DFT results

With r²SCAN, we obtain for a neutral Cu_{Sn} center in a sheet of Cu2SnBr6 (36-atom supercell, referenced to the pure elements) a formation energy of 2.41 eV.
With PBEsol, we obtain for a Zr_{Cu} center in stannite Cu2CdSiTe4 (site fraction 1/8) (remark: doubtful) a net spin moment of the cell of 0.407 μB and a largest spin moment on one atom of 0.179 μB.
Calculations on BaCo2Ga5 (Immm) with PBEsol yield a formation energy of -0.37 eV/atom.
Calculations on CaLaS2 (P4/mmm) with SevenNet-l3i5 (machine-learned potential) yield a volume of 24.7 Å³/atom.